Simulation summary

Task: estimate the HSE06 on r²SCAN geometries result for a Ga atom (bonded to 4 O; 3.89 Å from the defect) at an O vacancy (charge +2; the missing O was bonded to 2 Ga and 1 Zn; nearest metals Ga at 2.0 Å, Ga at 2.4 Å, Zn at 2.9 Å, Ga at 3.0 Å and Zn at 3.7 Å) in amorphous Ga-Zn oxide (Ga:Zn = 2:1) (remark: such values missed their lab check; a learned potential made the glass; includes a lasting rearrangement of the glass).
Answer: quadrupole coupling C_Q of ⁷¹Ga -18.2 MHz

Task: estimate the LAK on r²SCAN geometries result for a Ga atom (bonded to 4 O; 4.00 Å from the defect) at an O vacancy (charge +2; the missing O was bonded to 1 In and 2 Ga; nearest metals Ga at 2.1 Å, Ga at 2.3 Å, In at 2.4 Å, Ga at 3.1 Å and Ga at 3.2 Å) in amorphous InGaO_x (In/Ga = 1/5) (remark: such values missed their lab check; a learned potential made the glass; includes a lasting rearrangement of the glass).
Answer: quadrupole coupling C_Q of ⁷¹Ga -12.9 MHz

Task: estimate the HSE06 on r²SCAN geometries result for a Ga atom (neighbours O at 1.84, 1.99, 2.12 and 2.15 Å; H at 1.58 Å; nearest metal Ga at 2.94 Å; 1.58 Å from the defect) at an O vacancy holding one H (charge +1; as H on metal; the missing O was bonded to 3 Ga; nearest metals Ga at 1.9 Å, Ga at 2.3 Å, Ga at 2.7 Å, Ga at 2.9 Å and Ga at 2.9 Å) in amorphous InGaO_x (In/Ga = 1/2) (remark: such values missed their lab check; a learned potential made the glass).
Answer: quadrupole coupling C_Q of ⁷¹Ga -40.5 MHz and field-gradient asymmetry η 0.18

Q: What does LAK on r²SCAN geometries give for a Ga atom (bonded to 4 O; 2.81 Å from the defect) at interstitial H (charge +1; as a hydroxyl; nearest metals Ga at 2.5 Å, Ga at 2.5 Å, Ga at 2.8 Å, Zn at 3.1 Å and Zn at 3.3 Å) in amorphous GaZnO_x (Ga/Zn = 5/1) (remark: such values missed their lab check; a learned potential made the glass)?
A: The quadrupole coupling C_Q of ⁷¹Ga is -7.3 MHz.